polar orthorhombic (Pca21) Hf₀.₅Zr₀.₅O₂ with Sr on 3.12% of the cation sites and compensating vacancies on 1.56% of the O sites, (001) film at -2% biaxial strain, one quasi-random Zr16Hf15SrO63 cell
functional: r2SCAN+rVV10
average effective coordination number of O: 3.4
mean bond length around O: 2.121 Å

ZrO₂ in the monoclinic P21/c phase, Gd substituting on 3.12% of cation sites and F on 1.56% of anion sites, stress-free, one quasi-random Zr31GdO63F cell
functional: HSE06
mean strain-clamped static permittivity, electronic plus ionic: 19.2
minimum principal static dielectric constant (clamped, constant strain): 16.2
intermediate principal static κ at fixed strain: 19.9
largest principal static dielectric constant at fixed strain: 21.4

gaseous FeCpCl⁻, anion of: chloro(cyclopentadienyl)iron
functional: ωB97M-V//ωB97X-D3(BJ)
spin degeneracy of the electronic ground state: 4

ZnGaInO₄ (space group P2/m), complex formed by a tungsten dopant on an indium site and a nitrogen dopant on an oxygen site, with its cations ordered, in its lowest form at each charge
functional: HSE06
remark: not checked against measurements
ΔE_f (q = +2, E_F = E_VBM) at a hydrostatic volume change ΔV/V_0 = -1.5%: 77 meV
ΔE_f (q = +2, E_F = E_VBM) at a hydrostatic volume change ΔV/V_0 = +1.5%: -84 meV
formation energy at -2% (001) biaxial strain relative to the unstrained crystal, charge state +2, Fermi level at the valence band maximum: -460 meV
formation energy at +2% (001) biaxial strain relative to the unstrained crystal, charge state +2, Fermi level at the valence band maximum: 475 meV
ΔE_f (q = +2, E_F = E_VBM) at -1% strain under uniaxial stress along [100]: -51 meV
ΔE_f (q = +2, E_F = E_VBM) at +1% strain under uniaxial stress along [100]: 48 meV

surface reaction Al(CH₃)₂Br(a) → Al(CH₃)Br(a) + CH₃(a) over Al-terminated TiAl(110) (γ phase)
functional: r2SCAN+rVV10//rev-vdW-DF2
remark: this method puts whole depositions too far uphill; the slab's lower magnetic state isn't used
reaction energy with each species adsorbed separately: 0.07 eV

oxidative addition Co(CH₂CHCH₂)(CO)₂(g) + H₂(g) → CoH₂(CH₂CHCH₂)(CO)₂(g)
functional: ωB97X-D3(BJ)
remark: a species has a lower, rearranged form
Δ_rS(298 K, 1 bar): -118.6 J/(mol K)
ZPE correction to ΔH_rxn: 17.6 kJ mol⁻¹

bare TiN(100), reaction [C2H6N]* + Ru(chd)(CO)3 → [C2H6N]Ru(chd)(CO)2* + CO (Ru(chd)(CO)3 = tricarbonyl(1,3-cyclohexadiene)ruthenium) at a full inhibitor layer of bis(dimethylamino)dimethylsilane (bound by SiMe2(NMe2)2 → SiC4H12N* + C2H6N*; 1.1 per nm²), 1.78 nm² cell
functional: rev-vdW-DF2//r2SCAN+rVV10
remark: not checked against measurements; its electronic state is in doubt
adsorbed-product state energy with respect to the isolated reactants: 0.69 eV
E(separated products) − E(separated reactants): 0.80 eV

amorphous Ga-Zn-O with Ga:Zn = 1:5, O atom (bonded to 1 Ga and 2 Zn; 2.34 Å from the defect) at an O vacancy holding two H (charge +2; as one H on metal and a hydroxyl; the missing O was bonded to 2 Ga and 1 Zn; nearest metals Ga at 1.4 Å, Zn at 1.9 Å, Ga at 2.3 Å, Zn at 3.6 Å and Zn at 3.6 Å)
functional: r2SCAN
remark: such values missed their lab check; a learned potential made the glass; includes a lasting rearrangement of the glass
¹⁷O quadrupole coupling C_Q (eQV_zz/h): -4.11 MHz
asymmetry η_Q of the quadrupole coupling tensor: 0.61